{"formula": "cesium neodymium tetraphosphate", "sg": "P2₁/c, No. 14", "xc": "r²SCAN", "average Bader charge of Cs [e]": 0.92, "average Bader charge of Nd [e]": 2.41, "average Bader charge of P [e]": 3.87, "average Bader charge of O [e]": -1.57}
{"formula": "La₃In₂Al₄", "sg": "C2/m, No. 12", "xc": "r²SCAN", "average Bader charge of La [e]": 1.42, "average Bader charge of In [e]": -1.74, "average Bader charge of Al [e]": -0.19}
{"formula": "K₃Ti(O₂)₂F₃", "sg": "Cmcm, No. 63", "xc": "r²SCAN", "average Bader charge of K [e]": 0.89, "average Bader charge of Ti [e]": 2.33, "average Bader charge of O [e]": -0.66, "average Bader charge of F [e]": -0.79}
{"formula": "Fe₃NiB₂", "sg": "Fmm2, No. 42", "xc": "r²SCAN", "average Bader charge of Fe [e]": 0.40, "average Bader charge of Ni [e]": -0.06, "average Bader charge of B [e]": -0.57}
{"formula": "La2FeCuC", "sg": "P4/mmm", "xc": "r²SCAN", "average Bader charge of La [e]": 1.41, "average Bader charge of Fe [e]": -0.02, "average Bader charge of Cu [e]": -1.10, "average Bader charge of C [e]": -1.70}
{"formula": "Fe(SeO4)F", "sg": "P-1", "xc": "r2SCAN+U", "average Bader charge of Fe [e]": 2.10, "average Bader charge of Se [e]": 3.04, "average Bader charge of O [e]": -1.10, "average Bader charge of F [e]": -0.73}
{"formula": "Ba4AgAuO", "sg": "Cmcm", "xc": "r²SCAN", "average Bader charge of Ba [e]": 1.18, "average Bader charge of Ag [e]": -1.50, "average Bader charge of Au [e]": -1.73, "average Bader charge of O [e]": -1.48}
{"formula": "K₂VTe₃O₁₂", "sg": "R3̄m, No. 166", "xc": "r²SCAN", "average Bader charge of K [e]": 0.92, "average Bader charge of V [e]": 2.28, "average Bader charge of Te [e]": 3.48, "average Bader charge of O [e]": -1.21}
{"formula": "C₈H₈Cl₂N₄Pd", "sg": "P1̄, No. 2", "xc": "r2SCAN+rVV10", "average Bader charge of Pd [e]": 0.75, "average Bader charge of C [e]": 0.26, "average Bader charge of N [e]": -0.69, "average Bader charge of H [e]": 0.13, "average Bader charge of Cl [e]": -0.56}
{"formula": "Rh₈GeSb₂", "sg": "Immm, No. 71", "xc": "r²SCAN", "average Bader charge of Rh [e]": -0.21, "average Bader charge of Ge [e]": 0.49, "average Bader charge of Sb [e]": 0.58}
{"formula": "VW₂Si₆", "sg": "C222, No. 21", "xc": "r²SCAN", "average Bader charge of V [e]": 0.91, "average Bader charge of W [e]": 0.14, "average Bader charge of Si [e]": -0.20}
{"formula": "K₂NaBP₂", "sg": "C2/m, No. 12", "xc": "r2SCAN+rVV10", "average Bader charge of K [e]": 0.79, "average Bader charge of Na [e]": 0.81, "average Bader charge of B [e]": -1.10, "average Bader charge of P [e]": -0.64}
{"formula": "LaY3Mg2", "sg": "P4/mmm", "xc": "r²SCAN", "average Bader charge of La [e]": 0.01, "average Bader charge of Y [e]": 0.64, "average Bader charge of Mg [e]": -0.96}
{"formula": "CsIn(HPO₄)₂", "sg": "P1̄, No. 2", "xc": "r²SCAN", "average Bader charge of Cs [e]": 0.92, "average Bader charge of In [e]": 2.14, "average Bader charge of H [e]": 0.66, "average Bader charge of P [e]": 3.88, "average Bader charge of O [e]": -1.52}
{"formula": "Pr2Mo2C3", "sg": "P21/c", "xc": "r²SCAN", "average Bader charge of Pr [e]": 1.46, "average Bader charge of Mo [e]": 0.98, "average Bader charge of C [e]": -1.63}
{"formula": "Y6Ag5Zn", "sg": "Cmmm", "xc": "r²SCAN", "average Bader charge of Y [e]": 1.58, "average Bader charge of Ag [e]": -1.61, "average Bader charge of Zn [e]": -1.41}
{"formula": "Li₂Sr₂Al(PO₄)₃", "sg": "P2₁/c, No. 14", "xc": "r²SCAN", "average Bader charge of Li [e]": 0.91, "average Bader charge of Sr [e]": 1.69, "average Bader charge of Al [e]": 2.63, "average Bader charge of P [e]": 3.88, "average Bader charge of O [e]": -1.62}
{"formula": "Nb₃Rh₂Au", "sg": "P4/mmm, No. 123", "xc": "r²SCAN", "average Bader charge of Nb [e]": 1.00, "average Bader charge of Rh [e]": -1.03, "average Bader charge of Au [e]": -0.94}
{"formula": "TaRuPt₂", "sg": "P4/mmm, No. 123", "xc": "r²SCAN", "average Bader charge of Ta [e]": 1.70, "average Bader charge of Ru [e]": -0.18, "average Bader charge of Pt [e]": -0.76}
{"formula": "C₁₂H₂₀N₆O₂", "sg": "P1̄, No. 2", "xc": "r2SCAN+rVV10", "average Bader charge of C [e]": 0.57, "average Bader charge of H [e]": 0.09, "average Bader charge of O [e]": -1.28, "average Bader charge of N [e]": -1.00}
{"formula": "Ba6Se5", "sg": "C2/m", "xc": "r2SCAN+rVV10", "average Bader charge of Ba [e]": 1.32, "average Bader charge of Se [e]": -1.49}
{"formula": "CoTaTe₅", "sg": "Cmcm, No. 63", "xc": "r2SCAN+rVV10", "average Bader charge of Co [e]": 0.10, "average Bader charge of Ta [e]": 1.35, "average Bader charge of Te [e]": -0.29}
{"formula": "CuNiRhF6", "sg": "P42nm", "xc": "r2SCAN+U", "average Bader charge of Cu [e]": 1.14, "average Bader charge of Ni [e]": 1.50, "average Bader charge of Rh [e]": 1.51, "average Bader charge of F [e]": -0.69}
{"formula": "Y2Sc", "sg": "I4/mmm", "xc": "r²SCAN", "average Bader charge of Y [e]": 0.39, "average Bader charge of Sc [e]": -0.63}
{"formula": "AgGaGeO₄", "sg": "I4̄, No. 82", "xc": "r²SCAN", "average Bader charge of Ag [e]": 0.68, "average Bader charge of Ga [e]": 1.99, "average Bader charge of Ge [e]": 2.47, "average Bader charge of O [e]": -1.28}
{"formula": "SrMo₂Si₂C", "sg": "P4/mmm, No. 123", "xc": "r²SCAN", "average Bader charge of Sr [e]": 1.36, "average Bader charge of Mo [e]": 0.66, "average Bader charge of Si [e]": -0.62, "average Bader charge of C [e]": -1.44}
{"formula": "CuTiS₃", "sg": "Pnma, No. 62", "xc": "r²SCAN", "average Bader charge of Cu [e]": 0.60, "average Bader charge of Ti [e]": 1.82, "average Bader charge of S [e]": -0.81}
{"formula": "ScAu", "sg": "Pnma, No. 62", "xc": "r²SCAN", "average Bader charge of Sc [e]": 1.66, "average Bader charge of Au [e]": -1.66}
{"formula": "Sr₂(C₂HO₄)₂(C₂O₄)·2H₂O", "sg": "P2₁/c, No. 14", "xc": "r2SCAN+rVV10", "average Bader charge of Sr [e]": 1.71, "average Bader charge of H [e]": 0.65, "average Bader charge of C [e]": 1.75, "average Bader charge of O [e]": -1.27}
{"formula": "Bi₄V₂O₁₁", "sg": "P2₁, No. 4", "xc": "r²SCAN", "average Bader charge of Bi [e]": 1.99, "average Bader charge of V [e]": 2.25, "average Bader charge of O [e]": -1.13}
{"formula": "Gd₄Mo₄O₁₁", "sg": "Pbam, No. 55", "xc": "r2SCAN+U", "average Bader charge of Gd [e]": 2.16, "average Bader charge of Mo [e]": 1.45, "average Bader charge of O [e]": -1.31}
{"formula": "RhGaAl4", "sg": "I41/amd", "xc": "r²SCAN", "average Bader charge of Rh [e]": -4.14, "average Bader charge of Ga [e]": -2.41, "average Bader charge of Al [e]": 1.64}